First-principles data

We ran optB88-vdW on Sn3Ni10 in #176 (remark: doubtful: it includes the strain energy of another functional's geometry) and found that its formation energy from the elements is -0.11 eV/atom. When a neutral Cl vacancy (VCl) (site 2 of 2) in Tl2CuAgCl6 in #139 (30-atom cell) is calculated with r2SCAN meta-GGA, the density of states within about 0.4 eV of the Fermi energy is 0.293 states/eV per atom.